Computed values

Task: estimate the BEEF-vdW result for Bi₂Mg₂Ca (#164).
Answer: E_f -0.52 eV atom⁻¹